Computed values

Within PBEsol, trigonal Bi3CuAuCo (P-3m1) (under an applied pressure of 6 GPa) is found to have an electronic density of states near the Fermi level (within about 0.4 eV) of 0.589 states/eV per atom.
trigonal Hf7TaN4 (P3m1) (biaxial ε_∥ = -0.8%, (0001) plane) was studied in r²SCAN+rVV10+SOC, where its electronic density of states near the Fermi level (within about 0.4 eV) equals 0.523 states/eV per atom.
Within optB88-vdW, Mg4Sn2STe5 (P3m1) is found to have an electronic density of states near the Fermi level (within about 0.4 eV) of 0.056 states/eV per atom.
orthorhombic Mo3TaSe8 (Imm2) was studied in mTASK, where its electronic density of states near the Fermi level (within about 0.4 eV) equals 0.269 states/eV per atom.
Mg6SiGe3 (Amm2) was studied in rSCAN, where its electronic density of states near the Fermi level (within about 0.4 eV) equals 0.277 states/eV per atom.
Within N12, Ca2V3O8 (C2/m) (+1.5% biaxial strain in the (001) plane) is found to have an electronic density of states near the Fermi level (within about 0.4 eV) of 0.328 states/eV per atom, a DOS spin polarization near E_F of 95.89 % and a maximum atom-resolved spin moment of 0.968 Bohr magnetons.
Within PBEsol, tetragonal Ni3Pd3GeSi5 (P4mm) (under uniaxial strain of -2.4% in the [110] direction) is found to have an electronic density of states near the Fermi level (within about 0.4 eV) of 0.300 states/eV per atom, a strain energy E_s of 6.069 meV atom⁻¹ and a σ (uniaxial, tension positive) of -6.118 GPa.
Within r²SCAN-L, Mn16PbGe (C2/m) is found to have an electronic density of states near the Fermi level (within about 0.4 eV) of 1.196 states/eV per atom.
Within PBEsol, orthorhombic Zn6TiSc5 (Immm) is found to have an electronic density of states near the Fermi level (within about 0.4 eV) of 0.879 states/eV per atom, a DOS spin polarization near E_F of 0.51 %, a Voigt–Reuss–Hill shear modulus of 46.74 GPa, a Young's modulus (Voigt–Reuss–Hill average) of 119.3 GPa, a maximum atom-resolved spin moment of 0.421 Bohr magnetons and a VRH Poisson's ratio of 0.276.
Within PBEsol, orthorhombic Zn3Lu2Si (Fmmm) is found to have an electronic density of states near the Fermi level (within about 0.4 eV) of 0.479 states/eV per atom.
monoclinic TiHf3O2 (C2/m) (constrained to the Hf3ZrO2 lattice) was studied in PBEsol, where its electronic density of states near the Fermi level (within about 0.4 eV) equals 0.454 states/eV per atom.
Within OFR2, trigonal WLi2F6 (P-31c) (remark: doubtful: the average over energy may be far from the value at the Fermi level itself, and can even change the other way) is found to have an electronic density of states near the Fermi level (within about 0.4 eV) of 0.911 states/eV per atom.
Within vdW-DF, orthorhombic GaRhSc (Pnma) is found to have an electronic density of states near the Fermi level (within about 0.4 eV) of 0.647 states/eV per atom.
tetragonal SnIn3Pd12 (P4/mmm) was studied in LDA, where its electronic density of states near the Fermi level (within about 0.4 eV) equals 0.739 states/eV per atom.
Within PBEsol, monoclinic CoSr2B2O6 (C2/m) (biaxial ε_∥ = +3%, (001) plane) is found to have an electronic density of states near the Fermi level (within about 0.4 eV) of 0.306 states/eV per atom, a DOS spin polarization near E_F of -97.75 %, a maximum atom-resolved spin moment of 2.586 Bohr magnetons, a strain energy E_s of 16.27 meV atom⁻¹ and an average in-plane stress (tensile positive) of 6.725 GPa.
orthorhombic InAl (Amm2) was studied in GAM, where its electronic density of states near the Fermi level (within about 0.4 eV) equals 0.452 states/eV per atom and its configurational energy (Pmma ordering taken as zero) equals 27.64 meV atom⁻¹.